Simulation summary

| formula | symmetry | case | measured | functional | remark | result |
|---|---|---|---|---|---|---|
| SiS₂ | - | free-standing 2D crystal, on the lattice of GeS2 | - | revPBE+D3(BJ) | - | hole eff. mass (directional harmonic avg.) 0.743 m0 |
| GeSi₅N₈ | Pm | -0.8% biaxial strain in the (001) plane | - | GGA-PBEsol | - | cell parameter a 7.616 angstrom; unit-cell parameter b 2.916 angstrom; lattice constant c 7.721 angstrom; crystal density 3.615 g/cm3; mean nearest-neighbour (NN) spacing 1.737 angstrom; shortest Si nearest-neighbour distance 1.720 angstrom |
| sphalerite (ZnS) | - | -0.5% biaxial strain in the (111) plane | unstrained ZnS (sphalerite, F-43m): band gap = 3.54 eV (298 K) | PBE0@PBE | - | computed minimum vertical band gap 4.086 eV |
| FeSe | - | free-standing 2D crystal | - | GGA-PBEsol | doubtful | electronic DOS in a window of about ±0.2 eV centered on the Fermi energy 0.679 states/eV per atom |
| HfZrBi2Br2 | - | sheet, +0.5% biaxial strain in its plane | - | GGA-PBE | - | mean nearest-neighbour (NN) spacing 2.849 angstrom; geometric thickness (center to center of the outermost atoms) 4.270 angstrom; shortest Br nearest-neighbour distance 2.760 angstrom; maximum distance from Br to its first-shell neighbors 2.761 angstrom |
| MoNbCN | C2 | -3% biaxial strain in the (001) plane | - | SevenNet-0 (machine-learned potential) | - | cell volume per atom 10.7 A^3/atom |
| Sb4S3Se3 | Pm | -0.5% uniaxial strain along [010] | - | r2SCAN+D3(BJ) | - | cell parameter a 11.39 angstrom; unit-cell parameter b 3.894 angstrom; lattice constant c 11.74 angstrom; crystal density 5.235 g/cm3; mean nearest-neighbour (NN) spacing 2.569 angstrom; shortest S nearest-neighbour distance 2.462 angstrom |
| TlCu₂Te₂ | I4/mmm | - | - | GGA-PBEsol | - | cell volume per atom 23.5 A^3/atom |
| Zn₄S₃Te | P3m1 | - | - | GGA-PBEsol | - | cell volume per atom 21.3 A^3/atom |
| Pt7Si4 | P-6m2 | - | - | MACE-MPA-0 (machine-learned potential) | without LO-TO splitting | maximum zone-center phonon frequency (no LO-TO splitting) 394 1/cm |
| AlNiCu | Pmmm | - | - | GGA-PBEsol | - | lowest zone-centre optic mode frequency (negative when imaginary) 93.65 1/cm |
| RhCo₃ | P6̄m2 | - | - | DFT-LDA | - | electronic DOS in a window of about ±0.2 eV centered on the Fermi energy 1.277 states/eV per atom; mean Fermi speed 2.658 10⁵ m/s; spin polarisation in the vicinity of the Fermi level -6.02 %; largest atomic spin magnetic moment 1.631 μB |
| AlGaN₂ | Cm | Cm order with 44% unlike pairs | - | GGA-PBE | - | crystal density 4.626 g/cm3; mean nearest-neighbour (NN) spacing 1.922 angstrom; cell parameter a 11.65 angstrom; unit-cell parameter b 3.173 angstrom; lattice constant c 7.522 angstrom; angle β between the conventional lattice vectors a and c 105.0 ° |
| PtNbS₄ | P2/m | - | - | PBE+D3(BJ) | - | cell volume per atom 18.9 A^3/atom |
| SnHfSr₂O₆ | P4/mmm | at 4.5 GPa | - | RPBE | - | cell volume per atom 14.0 A^3/atom |
| NiSbTe4 | P2/m | - | - | RPBE | - | electronic DOS in a window of about ±0.2 eV centered on the Fermi energy 0.586 states/eV per atom |